{"compound": "Mg5SSe3Te", "space_group": "Cm, No. 8", "method": "DFT-HSE06", "formation energy from the elements [eV atom⁻¹]": -1.35}
{"compound": "lead zirconium oxide PbZrO3", "space_group": "Pbam, No. 55", "method": "DFT-HSE06", "formation energy from the elements [eV atom⁻¹]": -2.54}
{"compound": "Pd-Au-Al compound PdAuAl4", "space_group": "P4/mmm, No. 123", "method": "DFT-HSE06", "remark": "doubtful: it includes the strain energy of another functional's geometry", "formation energy from the elements [eV atom⁻¹]": -0.59}
{"compound": "Mg-Rh-In compound MgRh2In", "space_group": "Cmcm, No. 63", "method": "SCAN+rVV10", "remark": "doubtful: it includes the strain energy of another functional's geometry", "formation energy from the elements [eV atom⁻¹]": -0.60}
{"compound": "aluminum sulfide Al2S3", "space_group": "I4_1md, No. 109", "method": "r2SCAN+D4", "remark": "doubtful: it includes the strain energy of another functional's geometry", "formation energy from the elements [eV atom⁻¹]": -1.27, "expt.": "Al2S3 (P61): formation enthalpy -724 kJ/mol (single crystal, 298 K)"}
{"compound": "zirconium titanium arsenide Zr3TiAs4", "space_group": "P3m1, No. 156", "method": "DFT-HSE06", "remark": "doubtful: it includes the strain energy of another functional's geometry", "formation energy from the elements [eV atom⁻¹]": -1.27}
{"compound": "ScVFe2", "space_group": "P4/mmm", "method": "DFT-HSE06", "remark": "doubtful: it includes the strain energy of another functional's geometry", "formation energy from the elements [eV atom⁻¹]": 0.32}
{"compound": "Ti-Au-Al compound Ti5Au2Al", "space_group": "I4/mmm, No. 139", "method": "DFT-HSE06", "remark": "doubtful: it includes the strain energy of another functional's geometry", "formation energy from the elements [eV atom⁻¹]": -0.33}
{"compound": "Ti-Ta-Nb-Rh compound TiTaNbRh", "space_group": "P4mm, No. 99", "method": "DFT-PBEsol", "formation energy from the elements [eV atom⁻¹]": -0.35}
{"compound": "zinc mercury selenide ZnHg3Se4", "space_group": "Cm, No. 8", "method": "DFT-r2SCAN", "formation energy from the elements [eV atom⁻¹]": -0.38}
{"compound": "Zr3NbN3", "space_group": "Cmcm", "method": "DFT-r2SCAN", "formation energy from the elements [eV atom⁻¹]": -1.60}
{"compound": "Cu-In-Sn compound CuInSn", "space_group": "P4_2/mmc, No. 131", "method": "DFT-HSE06", "remark": "doubtful: it includes the strain energy of another functional's geometry", "formation energy from the elements [eV atom⁻¹]": -0.02}
{"compound": "tantalum niobium nitride Ta3Nb5N8", "space_group": "P-6m2, No. 187", "method": "BEEF-vdW", "remark": "doubtful: it includes the strain energy of another functional's geometry", "formation energy from the elements [eV atom⁻¹]": -1.04}
{"compound": "L12 AuCu3", "space_group": "Pm-3m", "method": "DFT (LDA)", "formation energy from the elements [eV atom⁻¹]": -0.02, "expt.": "formation enthalpy -26.8 kJ/mol (L12)"}
{"compound": "Mg2TaN3", "space_group": "C2/m", "method": "DFT (LDA)", "remark": "doubtful: it includes the strain energy of another functional's geometry", "formation energy from the elements [eV atom⁻¹]": -1.65}
{"compound": "niobium vanadium selenide NbV3Se8", "space_group": "Imm2, No. 44", "method": "rVV10", "formation energy from the elements [eV atom⁻¹]": -0.67}